First-principles data

Task: estimate the SevenNet-0 (machine-learned potential) result for PdSbAs (space group Pmn2₁, #31) (remark: doubtful: it relaxed to a cell whose proportions differ from the given one's by over 8%; without LO-TO splitting).
Answer: ω_max(Γ) 187 cm^-1

Q: What does rVV10 give for W₃MoS₄Te₄ (space group P3m1, #156) (remark: without LO-TO splitting)?
A: The ω_max(Γ) is 390 cm^-1.